Computed values

| Formula | Symmetry | Method | Result |
|---|---|---|---|
| Mn2Rh9Zn | P4/mmm | r2SCAN | abs(CQ) for Zn 0.921 MHz; highest Zn NQR frequency 0.273 MHz |
| AsNbOY | P4/nmm | r2SCAN | abs(CQ) for O 0.665 MHz; highest O NQR frequency 0.200 MHz |